DFT results

Task: estimate the VASP (PBEsol with hybrid band edges) result for a 4H-SiC crystal grown in hydrogen (10^−1 bar, 1725 °C, anion share 0.9) with Al incorporated at 10^17.7 cm⁻³ (remark: hydrogen from H2 or its compound with the anion, whichever gives it the lower chemical potential).
Answer: log₁₀ of the valence-band hole concentration in cm⁻³ 15.69, compensating charge density (log10 of the value in cm⁻³) 13.62 and chemical-potential supersaturation -1.35 eV

Q: What does DD-r2SCANH give for brucite Mg(OH)2 in P-3m1?
A: The computed band gap E_g is 8.93 eV.